DFT results

crystal  case  functional  remark  forward activation barrier from the adsorbed reactant [eV]
H loss from cyclo[C(CH₂CH₃)(O)CCHCHCHCH]* to the surface, giving cyclo[C(CH₂CH₃)(O)CCCHCHCH]* + H*, on Mo(321)  -  optB88-vdW//rev-vdW-DF2  the same calculation in rev-vdW-DF2 missed its lab check  0.77
reaction Ru(Me-amd)2(CO)2* → Ru(Me-amd)2(CO)* + CO* on Ru(0001) precovered with 10.1 H per nm²  1.59 nm² cell, Me-amd: N,N'-dimethylacetamidinate  optB88-vdW//rev-vdW-DF2  the same calculation in rev-vdW-DF2 missed its lab check on clean surfaces' barriers; the search may have missed a lower arrangement of the layer  0.20